First-principles data

| crystal | space group | case | functional | remark | calculated VBM–CBM gap [eV] |
|---|---|---|---|---|---|
| rhombohedral CsLaTe2 | R3m, No. 160 | uniaxial strain ε = +2.4% along [11-20] | hybrid DFT (HSE06) | - | 2.34 |
| orthorhombic Nb2WCN2 | Amm2, No. 38 | - | DFT (PBEsol) | - | 0.00 |
| CuAlO2 | Pna21 | - | B1WC | - | 2.00 |
| tetragonal CsMg4PAs2 | P4/mmm, No. 123 | - | hybrid DFT (HSE06) | - | 1.98 |
| HgPbF6 | R-3 | - | hybrid DFT (HSE06) | doubtful: it relaxed to a cell whose proportions differ from the given one's by over 8% | 2.96 |
| monoclinic B4As3P | Cm, No. 8 | - | hybrid DFT (HSE06) | - | 1.71 |
| PbCdSn2Se4 | Pmmm | +1.12% shear strain between [100] and [010] | LAK | - | 0.00 |
| ScZrV2Sb2 | I4mm | - | WC | - | 0.00 |